Na2Cr2O7·2H2O (P21): theory against experiment

### Formation energy
| source | value | notes |
|---|---|---|
| r²SCAN | -1.633 eV/atom | calculated |
| experiment | -2575 kJ/mol for Na2Cr2O7(H2O)2, or -1.57 eV/atom | formation enthalpy, 298 K |

### Density
| source | value | notes |
|---|---|---|
| r²SCAN | 2.43 g/cm³ | calculated |
| experiment | 2.348 g/cm³ | monoclinic, 298 K |
| experiment | 2.35 g/cm³ | single crystal, direct density measurement |
| experiment | 2.3 g/cm³ | - |